the reaction MoO2Br2* → MoOBr2* + O* on Mo(321) precovered with 10.8 O per nm², 1.11 nm² cell by rev-vdW-DF2 (remark: the barrier may be too high, as the path starts above the reactants' lowest state; the saddle has no imaginary mode on a rigid slab; the surface itself rearranges; the layer rearranges into a higher form than its reference, and a lower one may exist) => Mo-O distance in the transition state (breaking bond) 2.95 Å, net Bader charge on the adsorbate in the transition state -2.04 e, zero-point correction to the forward barrier 0.00 eV
Mo(OH)Cl$_{4}$* + H* → MoCl$_{4}$* + H$_{2}$O* reaction on the tetragonal polymorph of MoSi$_{2}$, (110) surface, Mo/Si-terminated by rev-vdW-DF2 (remark: the saddle is only one stage's, and another may be higher; DFT didn't follow the whole path) => Mo-O distance in the transition state (breaking bond) 2.02 Å, O-H distance in the transition state (forming bond) 1.40 Å, magnitude of the transition state's imaginary frequency (rigid slab) 1227 cm-1, net Bader charge on the adsorbate in the transition state -1.15 e, zero-point correction to the forward barrier -0.06 eV